Calculated properties

With PET-MAD-S 1.6 (machine-learned potential), we obtain for Hf1 K2 Se4 Sn1 [P2/m] (+1.12% shear strain between [100] and [010]) an energy relative to the unstrained cell of 0.326 meV/atom and a shear stress of 0.344 GPa.
With BLYP, we obtain for Li1 O1 [P42/mnm] (+1.6% uniaxial strain along [100], other dimensions held) an energy relative to the unstrained cell of 0.126 meV/atom and a uniaxial stress, positive in tension of 0.904 GPa.
With rigid-ion Morse (force field), we obtain for Ba1 Mg2 O3 [Immm] (-0.75% biaxial strain in the (010) plane) an energy relative to the unstrained cell of 0.886 meV/atom and a mean in-plane stress, positive in tension of -1.441 GPa.
Calculations on Ga4 N1 P2 Sb1 [P3m1] (+1% uniaxial strain along [1-100]) with MACE-MPA-0 (machine-learned potential) yield an energy relative to the unstrained cell of 0.264 meV/atom and a uniaxial stress, positive in tension of 0.396 GPa.
With r²SCAN, we obtain for delafossite AgAlO2 [R-3m] (+2.4% biaxial strain in the (10-10) plane) an energy relative to the unstrained cell of 16.13 meV/atom and a mean in-plane stress, positive in tension of 9.282 GPa.
Calculations on Ir1 K1 S2 [R3m] (+3% uniaxial strain along [0001]) with PET-OMAD-S+D3(BJ) (machine-learned potential) yield an energy relative to the unstrained cell of 4.383 meV/atom and a uniaxial stress, positive in tension of 2.477 GPa.
Calculations on BePbSb2 [I-42d] (+1% biaxial strain in the (100) plane) with PET-OMAD-S (machine-learned potential) yield an energy relative to the unstrained cell of 1.002 meV/atom and a mean in-plane stress, positive in tension of 0.555 GPa.
With PET-OMat-S (machine-learned potential), we obtain for Cu1 Ni1 Ru1 Ta1 [Pmmm] (-2.4% biaxial strain in the (001) plane, other dimensions held) an energy relative to the unstrained cell of 27.90 meV/atom and a mean in-plane stress, positive in tension of -14.79 GPa.